crystal	symmetry	method	result
C7Mn2Sc5	#65	r²SCAN	plasma energy 1.82 eV; vF,rms 2.70 ×10⁵ m/s; resistivity–mean free path product (ρλ) 42.7 ×10⁻¹⁶ Ω m²; lowest plasma frequency ωp 0.66 eV; maximum Drude plasma frequency 2.33 eV; figure of merit ρλ along the optimal transport axis 25.4 ×10⁻¹⁶ Ω m²
La12Ru6Bi	Im-3	r²SCAN	electric field gradient (EFG) Vzz at lanthanum nuclei -12.3 ×10²¹ V/m²; EFG asymmetry (La) 0.36; magnitude of CQ(La) 61.3 MHz; frequency of the uppermost La NQR line 13.0 MHz; electric field gradient (EFG) Vzz at ruthenium nuclei 6.03 ×10²¹ V/m²; EFG asymmetry (Ru) 0.98
La2MnPt4Si3	#115	r²SCAN	avg. Bader charge (La) 1.64 e; avg. Bader charge (Mn) 0.79 e; avg. Bader charge (Pt) -1.49 e; avg. Bader charge (Si) 0.63 e
CuGe	#194	r²SCAN	cell volume per atom 15 Å³/atom
Pd4Si3Sr2	#64	r²SCAN	real part ε1 of the complex permittivity for 633 nm light -7.1; imaginary relative permittivity (2nk) at 633 nm 16
Ba2HO22P6V3	#2	r²SCAN+U	elastic constant C44 49.8 GPa; elastic constant C55 35.7 GPa; elastic constant C66 48.0 GPa; elastic constant C14 -0.3 GPa; elastic constant C15 -15.3 GPa; elastic constant C16 -3.6 GPa
Ba2CClIN2	#8	r²SCAN+rVV10 shifted to the HSE06 gap	refractive index (589 nm, 21° from c) 1.77; index of refraction along b at a wavelength of 589 nm 1.77; RI at 589 nm (vibration direction 15° from a) 1.99
Np3O12PtTl2	#166	r²SCAN shifted to the HSE06 gap	n∞ 2.30; high-frequency dielectric constant 5.29; real part of the complex refractive index at 589 nm 2.44; Δn(λ → ∞) 0.092; birefringence at a wavelength of 589 nm 0.103; direct absorption onset at α = 1 μm⁻¹ 2.95 eV
CdCl5CsZn	#15	r²SCAN+rVV10	Cs 5p PDOS per atom integrated over occupied states 6.0; occupied Cs 5p band center relative to the valence band maximum -5.54 eV; Cd 4d PDOS per atom integrated over occupied states 10; occupied Cd 4d band center relative to the valence band maximum -6.48 eV; Zn 3d PDOS per atom integrated over occupied states 10; occupied Zn 3d band center relative to the valence band maximum -4.72 eV
Ag5BiTe6	#12	r²SCAN+rVV10	mean energy of the filled tellurium 5s states measured from the Fermi level -11.26 eV; Te 5p PDOS per atom integrated over occupied states 4.5; mean energy of the filled tellurium 5p states measured from the Fermi level -2.80 eV
C8H12ClNO6	#2	HSE06	calculated band gap Eg 5.0 eV
GdKSe4Si	#4	r²SCAN+rVV10	electric field gradient (EFG) Vzz at potassium nuclei 0.86 ×10²¹ V/m²; EFG asymmetry (K) 0.36; magnitude of CQ(K) 1.26 MHz; frequency of the uppermost K NQR line 0.644 MHz; electric field gradient (EFG) Vzz at gadolinium nuclei -7.10 ×10²¹ V/m²; EFG asymmetry (Gd) 0.73